{"formula": "Pt3PdNi7", "sg": "P1", "case": "neutral antisite Ni on the Pt sublattice (site 1 of 3), 33-atom supercell, elemental reference states", "xc": "r2SCAN", "formation enthalpy [eV]": 0.37}